Sr2CoO2Cl2 in I4/mmm; r²SCAN+U; bandgap pressure coefficient αP -14.0 meV/GPa; theoretical hydrostatic deformation potential of the gap (dE_g/dlnV) 0.81 eV; theoretical dE_g^dir/d ln V 0.70 eV; slope of ln(magnetic moment) vs. ln(volume) 0.04; bulk modulus B 58.3 GPa
Ca2Cr3O8 in #2; r²SCAN+U; bandgap pressure coefficient αP -6.5 meV/GPa; theoretical hydrostatic deformation potential of the gap (dE_g/dlnV) 0.90 eV; theoretical dE_g^dir/d ln V 0.13 eV; slope of ln(magnetic moment) vs. ln(volume) 0.45; bulk modulus B 139 GPa
Ba5As2O2 in #46; r²SCAN+rVV10; bandgap pressure coefficient αP 38.4 meV/GPa; theoretical hydrostatic deformation potential of the gap (dE_g/dlnV) -1.65 eV; theoretical dE_g^dir/d ln V -1.63 eV; bulk modulus B 43.0 GPa
In2AlF5 in C2/c; r²SCAN+rVV10; bandgap pressure coefficient αP -195 meV/GPa; theoretical hydrostatic deformation potential of the gap (dE_g/dlnV) 4.70 eV; theoretical dE_g^dir/d ln V 3.68 eV; bulk modulus B 24.1 GPa
cesium magnesium chloride in #194; r²SCAN+rVV10; bandgap pressure coefficient αP 194 meV/GPa; theoretical hydrostatic deformation potential of the gap (dE_g/dlnV) -3.89 eV; theoretical dE_g^dir/d ln V -3.89 eV; bulk modulus B 20.0 GPa
SrCaMgP2 in Cmc21; r²SCAN+rVV10; bandgap pressure coefficient αP -83.2 meV/GPa; theoretical hydrostatic deformation potential of the gap (dE_g/dlnV) 3.92 eV; theoretical dE_g^dir/d ln V 3.14 eV; bulk modulus B 47.2 GPa
Cu2MgSiSe4 in #121; DFT-r2SCAN; bandgap pressure coefficient αP 71.3 meV/GPa; theoretical hydrostatic deformation potential of the gap (dE_g/dlnV) -4.73 eV; theoretical dE_g^dir/d ln V -4.73 eV; bulk modulus B 66.4 GPa
CrS6F2 in C2/m; r²SCAN+rVV10; bandgap pressure coefficient αP -89.6 meV/GPa; theoretical hydrostatic deformation potential of the gap (dE_g/dlnV) 2.51 eV; theoretical dE_g^dir/d ln V 2.11 eV; slope of ln(magnetic moment) vs. ln(volume) 0.06; bulk modulus B 28.0 GPa
C17H12BrNO in P-1; r²SCAN+rVV10; bandgap pressure coefficient αP -114 meV/GPa; theoretical hydrostatic deformation potential of the gap (dE_g/dlnV) 1.38 eV; theoretical dE_g^dir/d ln V 1.35 eV; bulk modulus B 12.1 GPa
Ca4GeP4 in P42/nmc; DFT-r2SCAN; bandgap pressure coefficient αP -32.9 meV/GPa; theoretical hydrostatic deformation potential of the gap (dE_g/dlnV) 1.88 eV; theoretical dE_g^dir/d ln V 1.88 eV; bulk modulus B 57.2 GPa
La(CN2)F in #11; DFT-r2SCAN; bandgap pressure coefficient αP 4.0 meV/GPa; theoretical hydrostatic deformation potential of the gap (dE_g/dlnV) -0.34 eV; theoretical dE_g^dir/d ln V -1.00 eV; bulk modulus B 85.3 GPa
YZnInTe3 in #63; r²SCAN+rVV10; bandgap pressure coefficient αP -148 meV/GPa; theoretical hydrostatic deformation potential of the gap (dE_g/dlnV) 3.98 eV; theoretical dE_g^dir/d ln V 2.81 eV; bulk modulus B 26.9 GPa
potassium tetrafluorocobaltate(II) in #12; r²SCAN+U; bandgap pressure coefficient αP -12.9 meV/GPa; theoretical hydrostatic deformation potential of the gap (dE_g/dlnV) 0.69 eV; theoretical dE_g^dir/d ln V 0.66 eV; slope of ln(magnetic moment) vs. ln(volume) 0.04; bulk modulus B 53.3 GPa
KCuTe in P63/mmc; r²SCAN+rVV10; bandgap pressure coefficient αP 115 meV/GPa; theoretical hydrostatic deformation potential of the gap (dE_g/dlnV) -3.49 eV; theoretical dE_g^dir/d ln V -3.49 eV; bulk modulus B 30.5 GPa
NiRh2F12 in #2; r²SCAN+U+rVV10; bandgap pressure coefficient αP -8.5 meV/GPa; theoretical hydrostatic deformation potential of the gap (dE_g/dlnV) 0.25 eV; theoretical dE_g^dir/d ln V 0.38 eV; slope of ln(magnetic moment) vs. ln(volume) 0.10; bulk modulus B 29.4 GPa
magnesium metastannate in #161; DFT-r2SCAN; bandgap pressure coefficient αP 45.6 meV/GPa; theoretical hydrostatic deformation potential of the gap (dE_g/dlnV) -7.99 eV; theoretical dE_g^dir/d ln V -8.02 eV; bulk modulus B 175 GPa
Ba3InS4Cl in #140; r²SCAN+rVV10; bandgap pressure coefficient αP -16.8 meV/GPa; theoretical hydrostatic deformation potential of the gap (dE_g/dlnV) 0.73 eV; theoretical dE_g^dir/d ln V -0.86 eV; bulk modulus B 43.4 GPa
Ca2P2Se6 in #14; DFT-r2SCAN; bandgap pressure coefficient αP -11.1 meV/GPa; theoretical hydrostatic deformation potential of the gap (dE_g/dlnV) 0.37 eV; theoretical dE_g^dir/d ln V 0.04 eV; bulk modulus B 33.8 GPa
NH4FePO4·H2O in #7; r²SCAN+U+rVV10; bandgap pressure coefficient αP 73.6 meV/GPa; theoretical hydrostatic deformation potential of the gap (dE_g/dlnV) -3.86 eV; theoretical dE_g^dir/d ln V -3.89 eV; slope of ln(magnetic moment) vs. ln(volume) 0.02; bulk modulus B 52.5 GPa
BaZrV2O8 in #12; DFT-r2SCAN; bandgap pressure coefficient αP 31.9 meV/GPa; theoretical hydrostatic deformation potential of the gap (dE_g/dlnV) -1.23 eV; bulk modulus B 38.4 GPa
Sr2Ag2IrO6 in #12; DFT-r2SCAN; bandgap pressure coefficient αP 4.1 meV/GPa; theoretical hydrostatic deformation potential of the gap (dE_g/dlnV) -0.20 eV; theoretical dE_g^dir/d ln V -0.20 eV; slope of ln(magnetic moment) vs. ln(volume) 0.08; bulk modulus B 48.5 GPa
praseodymium formate in #160; DFT-r2SCAN (remark: 4f levels left out); bandgap pressure coefficient αP -13.9 meV/GPa; theoretical hydrostatic deformation potential of the gap (dE_g/dlnV) 1.12 eV; theoretical dE_g^dir/d ln V 0.97 eV; bulk modulus B 80.6 GPa
Cs4Fe2O5 in #15; r²SCAN+U; bandgap pressure coefficient αP 34.4 meV/GPa; theoretical hydrostatic deformation potential of the gap (dE_g/dlnV) -1.20 eV; theoretical dE_g^dir/d ln V -1.10 eV; slope of ln(magnetic moment) vs. ln(volume) 0.06; bulk modulus B 35.0 GPa
Suzuki-type Na6MgBr8; r²SCAN+rVV10; bandgap pressure coefficient αP 120 meV/GPa; theoretical hydrostatic deformation potential of the gap (dE_g/dlnV) -2.53 eV; theoretical dE_g^dir/d ln V -2.53 eV; bulk modulus B 21.2 GPa
PbCd2Cl6 in #162; r²SCAN+rVV10; bandgap pressure coefficient αP 14.0 meV/GPa; theoretical hydrostatic deformation potential of the gap (dE_g/dlnV) -0.55 eV; theoretical dE_g^dir/d ln V -0.65 eV; bulk modulus B 39.4 GPa
olivine-type CaYGaO4 in Pnma; DFT-r2SCAN; bandgap pressure coefficient αP 31.0 meV/GPa; theoretical hydrostatic deformation potential of the gap (dE_g/dlnV) -3.98 eV; theoretical dE_g^dir/d ln V -4.04 eV; bulk modulus B 128 GPa
Sc2NiPtSb2 in #6; DFT-r2SCAN; bandgap pressure coefficient αP 1.1 meV/GPa; theoretical hydrostatic deformation potential of the gap (dE_g/dlnV) -0.13 eV; theoretical dE_g^dir/d ln V -0.39 eV; bulk modulus B 117 GPa
C12H32Br2CoO10 in #2; r²SCAN+rVV10; bandgap pressure coefficient αP -10.5 meV/GPa; theoretical hydrostatic deformation potential of the gap (dE_g/dlnV) 0.16 eV; theoretical dE_g^dir/d ln V 0.16 eV; slope of ln(magnetic moment) vs. ln(volume) -0.01; bulk modulus B 14.9 GPa
LiBC4O8 in #62; DFT-r2SCAN; bandgap pressure coefficient αP -4.1 meV/GPa; theoretical hydrostatic deformation potential of the gap (dE_g/dlnV) 0.08 eV; theoretical dE_g^dir/d ln V 0.15 eV; bulk modulus B 18.7 GPa
NaCo(SO4)F·2H2O in #11; r²SCAN+U; bandgap pressure coefficient αP -4.5 meV/GPa; theoretical hydrostatic deformation potential of the gap (dE_g/dlnV) 0.20 eV; theoretical dE_g^dir/d ln V 0.19 eV; slope of ln(magnetic moment) vs. ln(volume) 0.00; bulk modulus B 44.6 GPa
C3H5AgOS2 in #14; r²SCAN+rVV10; bandgap pressure coefficient αP -67.4 meV/GPa; theoretical hydrostatic deformation potential of the gap (dE_g/dlnV) 0.96 eV; theoretical dE_g^dir/d ln V 1.00 eV; bulk modulus B 14.3 GPa
ZnNiF5 in #14; r²SCAN+U; bandgap pressure coefficient αP 10.0 meV/GPa; theoretical hydrostatic deformation potential of the gap (dE_g/dlnV) -0.66 eV; theoretical dE_g^dir/d ln V -0.46 eV; slope of ln(magnetic moment) vs. ln(volume) 0.49; bulk modulus B 65.7 GPa